We ran LDA on Gd3ScO (Pm-3m, no. 221) ((001) in-plane biaxial strain of +2.4%) (remark: not the ground state) and found that its net magnetization is 4.3 μB/atom.
We ran PBEsol on Co2Pt8ZnCd (I4/mmm, no. 139) (under an applied pressure of 5 GPa) and found that its net magnetization is 0.4 μB/atom.
When Sc3CoNiPt (I4/mmm, no. 139) is calculated with LDA, the net magnetization is 0.0 μB/atom.
When FePdNi2B2 (Fmm2, no. 42) is calculated with MS1 (remark: not the ground state), the net magnetization is 0.4 μB/atom.
We ran r2SCAN on EuSi2 (P6/mmm) (remark: not the ground state) and found that its net magnetization is 2.3 μB/atom.
We ran LDA on Hg3Mn3Se4Te2 (P3m1, no. 156) (remark: not the ground state) and found that its net magnetization is 1.2 μB/atom.
We ran r2SCAN on GdCuOSe (P4/nmm, no. 129) (uniaxial strain ε = +1.5% along [100]) and found that its net magnetization is 1.8 μB/atom.
When Ta2WCo (Fm-3m, no. 225) (lattice fixed to that of Ta2WRu) is calculated with AM05, the net magnetization is 0.3 μB/atom.